Simulation summary

Formula, Space group, System, Functional, Remark, Result
monoclinic HfZrTiSiO₈, "P2, no. 3", -, DFT (PBE), doubtful, hole mass (harmonic mean over directions) 2.852 m_e
tetragonal ordered Sn₀.₁Si₀.₄Ge₀.₅, "I4̄m2, no. 119", -, hybrid DFT (HSE06), -, calculated smallest direct gap 0.794 eV
monoclinic La₂FeCoO₆, "C2/c, no. 15", -, DFT (PBEsol), -, energy of formation -2.45 eV per atom
trigonal AuCu₂, "P3̄m1, no. 164", -3% [0001] uniaxial strain, MS2, -, "density of states within about 0.2 eV of the Fermi level 0.287 states/eV per atom; mean Fermi velocity 10.55 10⁵ m/s; uniaxial stress, positive in tension -5.536 GPa"
NiAg, R-3m, -, vdW-DF2, -, elastic constant C33 154.0 GPa; elastic constant C44 27.45 GPa; largest spin moment on one atom 0.409 μB; Poisson's ratio (Hill average) 0.343; longitudinal speed of sound in a polycrystal 4.055 km/s; transverse speed of sound in a polycrystal 1.981 km/s
orthorhombic Hf₃Ni₂Si₃, "Cmcm, no. 63", -0.8% biaxial strain parallel to (010), DFT (r2SCAN), -, longest distance from Ni to its first shell of neighbours 2.384 Å; strain normal to the (010) plane 0.848 %
tetragonal ordered Cd₀.₅Hg₀.₅Te, "P4̄m2, no. 115", -, PBE+D3, -, calculated band gap 0.00 eV
rhombohedral MgCr₄Se₈, "R3m, no. 160", in the MgCr₄S₈ lattice, hybrid DFT (HSE06), -, largest spin moment on one atom 3.123 μB
trigonal HfTe₂, "P3̄m1, no. 164", -, DFT-LDA, without LO-TO splitting, top optical phonon 187 cm⁻¹
monoclinic NiAsSe₃, "C2/m, no. 12", -, rev-vdW-DF2, -, volume 20.9 Å³ per atom
monoclinic Li₆S₂HI, "C2, no. 5", -, HSE06@PBE, -, calculated smallest direct gap 4.749 eV
Cd3S2Te, I-4m2, -, WC, -, volume 27.8 Å³ per atom
trigonal ordered Sn₀.₁₂₅Ge₀.₆₂₅Si₀.₂₅, "P3m1, no. 156", -1.5% [0001] uniaxial strain, DFT (r2SCAN), -, "density of states within about 0.2 eV of the Fermi level 0.053 states/eV per atom; energy relative to the unstrained cell 2.777 meV/atom; uniaxial stress, positive in tension -2.432 GPa"
orthorhombic Ti₃Nb₃Ga₂, "Pmm2, no. 25", -, PET-MAD-S 1.6 (machine-learned potential), -, shear modulus (Hill average) 47.31 GPa; Young's modulus (Hill average) 124.2 GPa
rhombohedral YAlN₂, "R3̄m, no. 166", -, AM05, -, volume 11.4 Å³ per atom
tetragonal TiNbCu₃, "I4mm, no. 107", -, DFT (PBEsol), -, volume 13.7 Å³ per atom
tetragonal PdHgPb₄, "I422, no. 97", -1% [001] uniaxial strain, optB88-vdW, -, "density of states within about 0.2 eV of the Fermi level 0.410 states/eV per atom; energy relative to the unstrained cell 0.372 meV/atom; uniaxial stress, positive in tension -0.470 GPa"
hexagonal K₄GeCS₆, "P6̄2m, no. 189", -, DFT (r2SCAN), without LO-TO splitting, top optical phonon 886 cm⁻¹
rhombohedral ordered InGa₀.₅Al₀.₅O₃, "R3, no. 146", +1.6% biaxial strain parallel to (0001), DFT (PBE), -, mean electron mass 0.20 electron masses
Ge5SiN8, F-43m, -, PET-OMat-S (machine-learned potential), -, bulk modulus 221 GPa
monoclinic ordered InAs₀.₂₅P₀.₇₅, "Cc, no. 9", -, mBJ, -, mean electron mass 0.09 electron masses
antifluorite Na₂Se, "Fm3̄m, no. 225", -, GLLB-SC, -, calculated smallest direct gap 4.846 eV
trigonal TaVCrC, "P3̄m1, no. 164", -, DFT (PBE), -, volume 12.3 Å³ per atom
Co2Ni2GeSi3, Pm, -1% uniaxial strain along [001], MACE-MPA-0 (machine-learned potential), -, volume 12.2 Å³ per atom
NbMoTe4, -, sheet, DFT (PBEsol), doubtful: it includes the strain energy of another functional's geometry, energy of formation -0.30 eV per atom
monoclinic CrTiCN, "Cm, no. 8", +3.6% biaxial strain parallel to (001), SCAN, -, net moment 0.00 μB per atom
cubic NiCu₇, "Fm3̄m, no. 225", -1% biaxial strain parallel to (001), PET-OMat-S (machine-learned potential), -, "energy relative to the unstrained cell 1.125 meV/atom; mean in-plane stress, positive in tension -1.578 GPa"
Mo3SnTe8, Pmm2, +4.5% shear strain between [100] and [001], rev-vdW-DF2, -, mean distance to the nearest neighbour 2.769 Å; shortest distance from Mo to its first shell of neighbours 2.712 Å; longest distance from Mo to its first shell of neighbours 2.867 Å
tetragonal Ba₃Zr₂SnO₉, "P4/mmm, no. 123", at a pressure of 3 GPa, HSE06@PBE, -, calculated band gap 4.46 eV
trigonal Ge₂V₂Te₅, "P3̄m1, no. 164", in the Ge₂Sb₂Te₅ lattice, hybrid DFT (HSE06), -, calculated band gap 0.00 eV
orthorhombic SnGeSi, "Pmm2, no. 25", "+1.5% [001] uniaxial strain, lateral dimensions fixed", DFT (PBE), -, density of states within about 0.4 eV of the Fermi level 0.096 states/eV per atom
tetragonal PbAlS₂F, "P4/mmm, no. 123", +4.5% [001]/[100] shear strain, PBE+D3, doubtful, lowest optical phonon at the zone centre (negative if imaginary) -43.74 cm⁻¹